At the r²SCAN+D3(BJ) level, orthorhombic V2HfWS8 (space group No. 25) shows a calculated band gap of 0.0 eV.
At the r²SCAN level, Ga2AlPBi2 (space group Imm2) shows a volume of 28 Å³/atom.
At the r²SCAN+D3(BJ) level, C2INO (space group P-1) (on the lattice of C2BrNO) (remark: without LO-TO splitting) shows a highest zone-center phonon of 2275 cm-1.
According to HISS+SOC, orthorhombic La2Zn2Sn (space group No. 71) has a calculated band gap of 0.0 eV.
At the r²SCAN level, tetragonal Rh2FeGa (space group No. 123) shows a lattice constant a of 4.232 Å, a lattice constant c of 2.995 Å, a density of 10.26 g/cm³, a mean distance to the nearest neighbour of 2.592 Å and a mean distance from Rh to its 8 nearest neighbours of 2.592 Å.
According to r²SCAN+rVV10, D019 WCo3 (space group No. 194) ((0001) biaxial strain, ε = -1%) has a calculated band gap of 0.0 eV.
At the PET-OMat-S (machine-learned potential) level, tetragonal Ta8Ag (space group No. 139) (remark: without LO-TO splitting) shows a highest zone-center phonon of 162 cm-1.
According to HISS, rhombohedral AgIn2BiI6 (space group No. 146) has a volume of 42 Å³/atom.
According to r²SCAN0, orthorhombic Ga2Al2N3As (space group No. 35) has a calculated band gap of 1.0 eV.
At the HSE06 level, orthorhombic PbSiC (space group No. 44) shows a calculated band gap of 0.0 eV.
According to PBEsol, cubic ZrTiZn4 (space group No. 216) (+2.25% biaxial strain parallel to (001), zero out-of-plane strain) (remark: without LO-TO splitting) has a highest zone-center phonon of 278 cm-1.
At the vdW-DF-C09 level, trigonal HfNi2P2 (space group No. 164) shows a volume of 14 Å³/atom.